DFT results

With r2SCAN+rVV10 on rescaled rev-vdW-DF2 geometries, we obtain for substitutional Pd at the Ni site 4.0 Å below the Ni/Si-terminated NiSi(111) surface (axis convention b < a < c) (remark: the same calculation in rev-vdW-DF2 missed its lab check on pure metals) a reaction energy for substituting Pd for Ni, consuming solid Pd and forming ferromagnetic solid Ni of 0.26 eV.

Calculations on Cu(110) with one Cu atom 2.5 Å below the surface replaced by Si with rev-vdW-DF2 (remark: this method missed its lab check on pure metals) yield a Si-for-Cu substitution energy vs. solid silicon and copper of -0.19 eV and an E_seg (vs. equivalent site 3.7 Å deep, negative when this site is preferred) of 0.01 eV.

Calculations on Pt(111) with one Pt atom 2.3 Å below the surface replaced by Ti with r2SCAN+rVV10 on rescaled rev-vdW-DF2 geometries (remark: the same calculation in rev-vdW-DF2 missed its lab check on pure metals) yield a Ti-for-Pt substitution energy vs. solid titanium and platinum of -4.54 eV and an E_seg (vs. equivalent site 4.6 Å deep, negative when this site is preferred) of -0.24 eV.

Calculations on one Ti atom filling a single Si vacancy 5.4 Å beneath the Sc-terminated (010) facet of ScSi (axes c < a < b) with RPBE on rescaled rev-vdW-DF2 geometries (remark: the same calculation in rev-vdW-DF2 missed its lab check on pure metals; run without spin, though it may be magnetic) yield a Ti-for-Si substitution energy vs. solid titanium and silicon of 3.00 eV.

With r2SCAN+rVV10 on rescaled rev-vdW-DF2 geometries, we obtain for Al incorporated at one Si lattice site in the surface plane of CoSi(100) with mixed Co–Si termination (remark: the same calculation in rev-vdW-DF2 missed its lab check on pure metals; the slab may have a lower magnetic state; the clean slab may be magnetic) an Al-for-Si substitution energy vs. solid aluminum and silicon of 0.23 eV.

Calculations on the Si-terminated NiSi2(111) surface with one Si atom at 3.0 Å depth replaced by C (C displaced from the lattice site after relaxation) with rev-vdW-DF2 (remark: this method missed its lab check on pure metals; a whole plane shifted sideways, so it may depend on the slab's size) yield a C-on-Si formation energy E_form (chemical potentials: gas-phase CH4 − 2 H2 for C, elemental solid for Si) of 4.76 eV.

With RPBE on rescaled rev-vdW-DF2 geometries, we obtain for Rh(111) with one Rh atom 2.2 Å below the surface replaced by Pt (remark: the same calculation in rev-vdW-DF2 missed its lab check on pure metals) a Pt-for-Rh substitution energy vs. solid platinum and rhodium of 0.00 eV and an E_seg (vs. equivalent site 4.3 Å deep, negative when this site is preferred) of 0.07 eV.

Calculations on the Al-terminated Al3Ta(110) surface with one Al atom at 1.1 Å depth replaced by H (H sits at the side of the vacancy, whose formation is included) with RPBE on rescaled rev-vdW-DF2 geometries (remark: the same calculation in rev-vdW-DF2 missed its lab check on pure metals) yield a substitution energy (H taken from gaseous ½ H2, Al returned to solid Al) of 1.86 eV and an E_seg (vs. equivalent site 4.0 Å deep, negative when this site is preferred) of 0.01 eV.

Calculations on Sb in place of one Si atom 4.4 Å below the Si-terminated tetragonal WSi2(112) surface with r2SCAN+rVV10 on rescaled rev-vdW-DF2 geometries (remark: the same calculation in rev-vdW-DF2 missed its lab check on pure metals) yield an E_subst for Sb replacing Si, with μ(Sb) = E(SbH3, gas) − (3/2)E(H2, gas) and μ(Si) = E(solid Si) per atom of 0.73 eV.

With PBEsol on r2SCAN geometries, we obtain for Na on Ta's site in amorphous TaC (mean over sites) (remark: not checked against measurements; a learned potential made the glass) a substitution energy relative to bulk Na and bulk Ta of 2.95 eV.

With BEEF-vdW on rescaled rev-vdW-DF2 geometries, we obtain for Ru(10-10) with one Ru atom 0.7 Å below the surface replaced by As (As displaced from the lattice site after relaxation) (remark: the same calculation in rev-vdW-DF2 missed its lab check on pure metals) an E_subst for As replacing Ru, with μ(As) = E(AsH3, gas) − (3/2)E(H2, gas) and μ(Ru) = E(solid Ru) per atom of -1.92 eV and an E_seg (vs. equivalent site 4.6 Å deep, negative when this site is preferred) of -2.04 eV.

Calculations on one Ge atom filling a single Nb vacancy 0.7 Å beneath the Si-terminated (10-12) facet of NbSi2 (Ge displaced from the lattice site after relaxation) with BEEF-vdW on rescaled rev-vdW-DF2 geometries (remark: the same calculation in rev-vdW-DF2 missed its lab check on pure metals; a host atom moved far off its site) yield a Ge-for-Nb substitution energy vs. solid germanium and niobium of 1.87 eV and an E_seg (vs. equivalent site 4.1 Å deep, negative when this site is preferred) of -2.61 eV.